crystal & space group & system & theory & remark & surface energy σ [J/m^2] \\
\hline
(100)-oriented α-zirconium monosilicide surface & Pnma, #62 & 13.9-Å-thick slab & RPBE & doubtful: it includes the strain energy of another functional's geometry & 2.2 \\
(001)-oriented B20 osmium monosilicide surface & - & 4.8-Å-thick slab & LAK & doubtful: it includes the strain energy of another functional's geometry & 2.4 \\
(100)-oriented ordered Sr0.5Ca0.5TiO3 surface & I-42m, #121 & 8.1-Å-thick slab & PBEsol & - & 1.1 \\
(100)-oriented Ti4MoN5 surface & C2/m, #12 & 12.9-Å-thick slab & PET-MAD-S 1.6 (machine-learned potential) & - & 2.8 \\